Zn₃P₂O₈ (space group No. 2) | r²SCAN | formation energy -2.12 eV/atom [measured: Zn3P2O8 (phase not stated): formation enthalpy -2892 kJ/mol (298 K)]
TiNaKF₆ (space group No. 216) | r²SCAN | formation energy -3.49 eV/atom
In₃Sr₂N₂ (space group No. 63) | r²SCAN | formation energy -0.49 eV/atom
NbZrC₂ (space group No. 166) | r²SCAN | formation energy -0.84 eV/atom